dimolybdenum nitride (Mo$_{2}$N) [I4$_{1}$/amd, #141], In in dilute solid solution
functional: DFT-r2SCAN
remark: it replaces Mo; with a chemical potential of 0.0 eV for the replaced atom
heat of solution from its element: 1.64 eV

KLiYF5 [P21/c], F vacancy, site 4e at 0.04 0.51 0.82
functional: r2SCAN with HSE06 band edges
emission width at 300 K (hole capture at charge 0): 0.78 eV